Calculated properties

Crystal	Symmetry	System	Functional	Density of states N(E) averaged over approximately E$_{F}$ ± 0.2 eV [states/eV per atom]
Hf$_{4}$NbC$_{5}$	I4/m, tetragonal	(1 0 0) face, 7.2-Å-thick slab	r²SCAN+SOC	0.279
PbTe$_{2}$	I4/mcm, tetragonal	(1 0 0) face, 6.9-Å-thick slab	GGA-PBEsol	0.315